We ran WC on SnPbS2 (P4/mmm, tetragonal) (remark: doubtful: it includes the strain energy of another functional's geometry) and found that its mixing energy relative to PbS and SnS in the Fm-3m structure is 7.914 meV/atom.